According to GGA-PBEsol, orthorhombic GeIr (Pnma) has a N(E) within ~0.4 eV of EF of 0.529 states/eV per atom.
At the r²SCAN level, monoclinic Pd3Ti2 (C2/m) shows a N(E) within ~0.4 eV of EF of 0.771 states/eV per atom.
At the r²SCAN level, vanadium on the tin site in hexagonal SnTi3 (1/6 substitution) shows a N(E) within ~0.4 eV of EF of 1.082 states/eV per atom.
At the DFT-LDA level, Ge2Te (P21/m) shows a N(E) within ~0.4 eV of EF of 0.215 states/eV per atom.
According to HISS, tetragonal AgMgSn (I4/mmm) has a N(E) within ~0.4 eV of EF of 0.310 states/eV per atom.
At the HSE level, Ni(Pd) in monoclinic In4PdSr (P21/m) (1/4 substitution) shows a N(E) within ~0.4 eV of EF of 0.340 states/eV per atom.
According to BEEF-vdW, Cl(Te) in hexagonal As3TeY4 (P63/mmc) (1/6 substitution) has a N(E) within ~0.4 eV of EF of 0.298 states/eV per atom.
According to GFN1-xTB (tight binding), monoclinic CGe7 (Pm) has a N(E) within ~0.4 eV of EF of 0.120 states/eV per atom.
According to r²SCAN, rhombohedral ordered Ge3.5Si2.5C (R3m) has a N(E) within ~0.4 eV of EF of 0.070 states/eV per atom.
According to r2SCAN+D3(BJ), trigonal Mo3S3Se5V (P3m1) has a N(E) within ~0.4 eV of EF of 0.191 states/eV per atom, a spin polarization around the Fermi energy of -18.21 % and a largest atomic spin magnetic moment of 1.012 μB.
At the r²SCAN level, Mn(Rh) in tetragonal Al3RhRu2 (P4/mmm) (1/4 substitution) shows a N(E) within ~0.4 eV of EF of 0.502 states/eV per atom, a spin polarization around the Fermi energy of -7.72 %, a net magnetic moment of the simulation cell (spin only) of 3.881 μB and a largest atomic spin magnetic moment of 3.662 μB.
At the HSE12s level, Sc5Si3 (P63/mcm) shows a N(E) within ~0.4 eV of EF of 0.462 states/eV per atom.